Calculated properties

Calculations on RuWO5 (010) (Amm2) (9.8 Å thick layer) with PBEsol yield a DOS within ~0.2 eV of E_F of 0.301 states/eV per atom. With HSE06, we obtain for tetragonal stannous fluoride (001) (10.2 Å thick layer) a calculated bandgap of 3.93 eV. Calculations on Al4As3P (P-43m) with PBEsol yield an electron effective mass of 0.30 m_e. Calculations on Cd4MgZn3Se3Te5 (Pm) with GLLB-SC yield a harmonic average of the effective mass of holes over crystal directions of 0.266 m_e. With PET-OMat-S (machine-learned potential), we obtain for Sc2Hf5ZrN2 (Amm2) a cell volume per atom of 18.6 Å³/atom. Calculations on BaCdSbF (100) (P4/nmm) (9.3 Å thick layer) with HSE06@PBE yield an E_vac − E_VBM of 3.52 eV. With PBEsol, we obtain for the (001) surface of ZnWO4 (P2/c) (9.9 Å film) an avg. NN distance r_NN of 1.845 Å, a slab thickness between the outermost nuclei of 9.298 Å and a separation of the closest pair of atoms of 1.788 Å. Calculations on RuIr (11-20) (R-3m) (8.1 Å thick layer) with PBE yield a work function φ of 4.54 eV. With PBE, we obtain for a neutral missing zirconium atom (v_Zr) in zirconium titanate (I-4m2) (simulation box of 30 atoms) an average outward movement of the atoms coordinating the defect site of 0.173 Å and a maximum atomic displacement in the host lattice of 0.461 Å. Calculations on a tin atom occupying a germanium lattice site (Sn_Ge) in ScGaGeSiO7 (P1) (sublattice concentration 1/4) with MACE-MPA-0 (machine-learned potential) yield an energy of substitution of 0.61 eV. With PBEsol, we obtain for SiGeO4 (100) (Cmmm) (9.2 Å thick layer) (remark: doubtful: it includes the strain energy of another functional's geometry) a specific surface energy of 1.37 J/m^2. With LAK, we obtain for HPbOBr (100) (Pnma) (3.6 Å thick layer) an electron affinity (EA) of 3.21 eV. Calculations on ilmenite-type MnNiO3 (0001) (R-3) (18.2 Å thick layer) with PBE (remark: not the ground state; doubtful) yield an avg. NN distance r_NN of 1.917 Å, a slab thickness between the outermost nuclei of 16.64 Å and a separation of the closest pair of atoms of 1.842 Å. Calculations on InScAl2O6 (P21/c) with PBE0 yield a calculated lowest direct band-gap energy E_dir of 4.202 eV. With optB88-vdW, we obtain for B2 PtAl (110) (10.9 Å thick layer) a DOS within ~0.2 eV of E_F of 0.407 states/eV per atom. With LDA, we obtain for TaMoS2Te2 (P-6m2) (remark: doubtful) a DOS within ~0.4 eV of E_F of 0.553 states/eV per atom.